1. SiH2(NHtBu)2 adsorbed on amorphous SiO2 with 4.1 Si-CH3 per nm², coverage 0.69 per nm², intact: RPBE-D3//r2SCAN+rVV10 (remark: not checked against measurements; one small patch, and a learned potential made the glass) adsorption energy (negative if bound) -0.72 eV
2. HNEt2 adsorbed on hydroxylated anatase TiO2(001), with 4.7 terminal OH per nm², undissociated, 0.78 molecules/nm²: r2SCAN+rVV10 (remark: not checked against measurements; the real surface's reconstruction is left out; at best metastable, as a reacted form is lower in r2SCAN+rVV10) adsorption energy (negative if bound) -1.17 eV
3. Cr(CO)6 adsorbate on a fluorinated α-Al2O3(0001) slab, 15.3 bridging F atoms/nm², undissociated, 0.73 molecules/nm²: HSE06-D3//r2SCAN+rVV10 (remark: not checked against measurements) adsorption energy (negative if bound) -0.46 eV
4. aniline adsorbed on amorphous HfO2 with 6.7 OH per nm², coverage 0.84 per nm², intact: HSE06-D3//r2SCAN+rVV10 (remark: not checked against measurements; one small patch, and a learned potential made the glass) adsorption energy (negative if bound) -1.51 eV
5. CHF3 on a Si(100)-(2×1) slab whose dimer atoms each carry one F, undissociated, 0.85 molecules/nm²: HSE06-D3//r2SCAN+rVV10 (remark: not checked against measurements) adsorption energy (negative if bound) -0.22 eV
6. atomic F adsorbed on Mo(110) precovered with 10.7 O per nm², 1.12 nm² cell: RPBE//rev-vdW-DF2 (remark: the same calculation in rev-vdW-DF2 missed its lab check on clean surfaces; the layer has a lower arrangement that the search missed) adsorption energy (negative if bound) -4.40 eV, change in adsorption energy from the clean surface (positive if weaker) 0.21 eV
7. H2 adsorbed on Ru(0001) precovered with 1.3 PhEt per nm², 1.59 nm² cell, PhEt: ethylbenzene: rev-vdW-DF2 (remark: this method missed its lab check on clean surfaces) adsorption energy (negative if bound) -0.49 eV